DFT results

| Formula | Case | Method | Remark | Distance in the product between the formerly bonded H and O atoms [Å] | Mayer bond order of the broken H-O bond in the product |
|---|---|---|---|---|---|
| gas-phase reaction Ru(C2H5)Cp(CO) + C6H5OH → RuH(OC6H5)(C2H5)Cp(CO) | second reactant: a molecular model of a phenolic hydroxyl; surface modeled: an oxidised carbon mask, or a resist | ωB97X-D3(BJ) | a species has a lower, rearranged form; the path may end in a higher isomer of the product | 3.28 | 0.00 |